Computed values

Within DFT-r2SCAN, orthorhombic InV2O5(100) surface (Cmcm) (InV2O5 termination above InV2O5) is found to have a surface energy of 1.1 J/m². hexagonal TbAuIn(10-10) surface (P-62m) (TbAuIn termination above In and, on the other side, In termination above Au) was studied in DFT-r2SCAN, where its mean surface energy equals 1.31 J/m² and its mean tensile surface stress averaged over directions equals 1.2 N/m. monoclinic BiAsO3 (P2_1/c) was studied in r2SCAN+rVV10, where its layer ionisation energy equals 6.01 eV, its layer electron affinity equals 1.98 eV, its layer thickness between outermost nuclei equals 4.35 Å, its layer spacing in the crystal equals 6.17 Å and its shortest contact between layers equals 2.82 Å. Se vacancy in MgZnTeSe (R3m) was studied in r2SCAN+rVV10 with HSE06 band edges, where its transition level above valence band (+2/0) equals 0.71 eV, its transition level below conduction band (+2/0) equals 1.82 eV, its transition level above valence band (0/-1) equals 2.21 eV and its transition level below conduction band (0/-1) equals 0.32 eV. Within r2SCAN with HSE06 band edges, potassium replacing barium in cubic BaF2 (remark: further charges may be stable) is found to have a transition level above valence band (0/-1) of 2.45 eV and a transition level below conduction band (0/-1) of 6.31 eV. The (001) surface of Cs2TeO4 (Pnma) (ending in Cs over 2 O, from the bulk band edges) was studied in DFT-r2SCAN, where its electron affinity equals 2.1 eV. Fluorine replacing oxygen in InVO4-III (Wyckoff position 8f (0, 0.25, 0.05)) was studied in r2SCAN with HSE06 band edges (remark: further charges may be stable), where its unpaired electrons (charge +1) equals 0.00 and its unpaired electrons (charge 0) equals 1. Within r2SCAN with HSE06 band edges, a tungsten monovacancy in hexagonal Tb3WO6(BO3) (P6_3) (remark: further charges may be stable; 4f levels left out) is found to have a transition level above valence band (-1/-2) of 2.08 eV, a transition level below conduction band (-1/-2) of 2.78 eV, a transition level above valence band (-2/-4) of 3.17 eV, a transition level below conduction band (-2/-4) of 1.69 eV, a transition level above valence band (-4/-6) of 3.37 eV and a transition level below conduction band (-4/-6) of 1.49 eV. Within r2SCAN+rVV10, tetragonal MgCd2ZnSe4(001) surface (I-4) (half a layer of CdZn termination above 2 Se) is found to have a mean surface energy of 0.89 J/m², a filled surface states above valence top of 0.96 eV and a mean tensile surface stress averaged over directions of 0.1 N/m. Within DFT-r2SCAN, orthorhombic BaGe(010) surface (Cmcm) (Ba termination above Ge) is found to have a work function of 1.6 eV. Se vacancy in RuPSe (P21/c) was studied in r2SCAN with HSE06 band edges, where its emission width at 300 K (hole capture at charge 0) equals 0.23 eV. rhombohedral TlTbSe2(10-14) surface (R-3m) (Se termination above TlTb) was studied in r2SCAN+rVV10 (remark: 4f levels left out), where its theoretical gap at face equals 1.41 eV. Carbon replacing phosphorus in trigonal RbNaZn2P2 (P-3m1) was studied in DD-RSH-CAM, where its transition level above valence band (0/-1) equals 0.68 eV and its transition level below conduction band (0/-1) equals 1.14 eV. Within r2SCAN+rVV10, monoclinic ordered TiSe1.5S0.5 (Pm) is found to have a theoretical layer band gap of 0.00 eV. Within DFT-HSE06, monoclinic C10H8Br4CdN2(11-2) surface (P2_1/c) (Br (out of HBr2) termination above Cd, HBr2 and N, from the bulk band edges) is found to have an ionization potential of 7.2 eV. Within r2SCAN with HSE06 band edges, the hydrogen interstitial in monoclinic BaGa2Si2O8 (C2/c) (at the defect's most favorable μ limit) (remark: further charges may be stable) is found to have a formation energy with Fermi level at valence band top (charge +1) of -2.25 eV and a formation energy with Fermi level at valence band top (charge -1) of 6.49 eV.